Calculated properties

Within r²SCAN+D3(BJ)+SOC, In1 N6 Sc4 Y1 (C2/m) is found to have an E_form of -1.8 eV/atom.